Calculated properties

BMg2Rh4Zn2 (space group I4/mmm, tetragonal)
functional: r2SCAN meta-GGA
mean interband ε″ (800–2500 nm): 39

Zr3As2 (space group Pnma)
functional: r2SCAN meta-GGA
mean interband ε″ (800–2500 nm): 33

Cr3V5 (space group P4/mmm, tetragonal)
functional: r2SCAN meta-GGA
mean interband ε″ (800–2500 nm): 21

Hf2MgMo (space group P4/mmm, tetragonal)
functional: r2SCAN meta-GGA
mean interband ε″ (800–2500 nm): 28

N2ScTi2 (space group Immm, orthorhombic)
functional: r2SCAN meta-GGA
mean interband ε″ (800–2500 nm): 20

Ag4AuMg (space group C2/m, monoclinic)
functional: r2SCAN meta-GGA
mean interband ε″ (800–2500 nm): 21

ErFe6Ge6 (space group P6/mmm, hexagonal)
functional: r2SCAN meta-GGA
mean interband ε″ (800–2500 nm): 36

La2SbSn (space group Cmcm, orthorhombic)
functional: r2SCAN+rVV10
mean interband ε″ (800–2500 nm): 14

WAl6 (space group Cmcm)
functional: r2SCAN meta-GGA
mean interband ε″ (800–2500 nm): 26

Al2Ti3 (space group R-3m, rhombohedral)
functional: r2SCAN meta-GGA
mean interband ε″ (800–2500 nm): 28

La3ScSn2 (space group Immm, orthorhombic)
functional: r2SCAN meta-GGA
mean interband ε″ (800–2500 nm): 23

As2Ca2CuNi (space group P-6m2, hexagonal)
functional: r2SCAN meta-GGA
mean interband ε″ (800–2500 nm): 12

Al3Nb12Zn (space group Pmmm, orthorhombic)
functional: r2SCAN meta-GGA
mean interband ε″ (800–2500 nm): 50

Ni2Sc2Sn (space group Immm, orthorhombic)
functional: r2SCAN meta-GGA
mean interband ε″ (800–2500 nm): 29

Ca2Pd3 (space group Immm, orthorhombic)
functional: r2SCAN meta-GGA
mean interband ε″ (800–2500 nm): 23

Pd2Sn3Sr3 (space group Cmcm, orthorhombic)
functional: r2SCAN meta-GGA
mean interband ε″ (800–2500 nm): 23

BRh3Sn (space group I4/mcm, tetragonal)
functional: r2SCAN meta-GGA
mean interband ε″ (800–2500 nm): 26

Ge4PtRh2 (space group C2/m, monoclinic)
functional: r2SCAN meta-GGA
mean interband ε″ (800–2500 nm): 25

Al3CoHf3Ni2 (space group P-62m, hexagonal)
functional: r2SCAN meta-GGA
mean interband ε″ (800–2500 nm): 26

Hf2TiC3 (space group Pnma)
functional: r2SCAN meta-GGA
mean interband ε″ (800–2500 nm): 25

Al3MgRu2 (space group P4/mmm, tetragonal)
functional: r2SCAN meta-GGA
mean interband ε″ (800–2500 nm): 13

CuPbSm (space group P6_3mc, hexagonal)
functional: r2SCAN meta-GGA
mean interband ε″ (800–2500 nm): 16

NiRuSi (space group Pnma, orthorhombic)
functional: r2SCAN meta-GGA
mean interband ε″ (800–2500 nm): 36

CoNiTi2 (space group P4/mmm, tetragonal)
functional: r2SCAN meta-GGA
mean interband ε″ (800–2500 nm): 31